With DFT (LDA), we obtain for Zn₂HgBiI₃ (Pm) (remark: doubtful: it includes the strain energy of another functional's geometry) an E_mix (ref. Hg₃BiI₃ and Zn₃BiI₃, both Pm) of 0.678 meV/atom.